Computed values

According to B2GP-PLYP-D3(BJ)//ωB97X-D3(BJ), the gas-phase electron-impact dissociative ionization BH(OH) + e⁻ → H⁺ + B(OH) + 2e⁻ (remark: not checked against measurements) has a thermochemical threshold at 0 K of 15.97 eV. At the ωB97M-V//ωB97X-D3(BJ) level, electron-impact dissociative attachment of MnOBr$_{2}$ gas forming MnOBr and Br⁻ (remark: not checked against measurements; spin-contaminated) shows a thermochemical threshold at 0 K of -1.21 eV. At the CCSD(T)//ωB97X-D3(BJ) level, the reaction CF$_{3}$CH=CHF(g) + e⁻ → CF$_{3}$CHCF⁻(g) + H(g) (parent molecule: (E)-1,3,3,3-tetrafluoropropene) (remark: not checked against measurements) shows a thermochemical threshold at 0 K of 2.48 eV. At the r²SCAN-D4//ωB97X-D3(BJ) level, AlH$_{2}$⁻ formation through loss of neutral NH$_{3}$ in DEA to gaseous AlH$_{2}$(NH$_{3}$) (remark: not checked against measurements) shows a thermochemical threshold at 0 K of 0.10 eV.